Within HSE12, intermetallic LaY3In2(110) surface [Pmc2_1] (slab thickness = 4.7 Å) is found to have a work function of 3.43 eV.
Within rev-vdW-DF2, the neutral barium vacancy (V_Ba) (4-fold site) in intermetallic Ba3AuGa [Fmmm] (30 atoms per supercell) is found to have a DOS near E_F (about ±0.4 eV) of 0.834 states/eV per atom.